La6PTe5 [C2/m] by r2SCAN+rVV10 → ρλ along the worst axis 31.8 ×10⁻¹⁶ Ω m²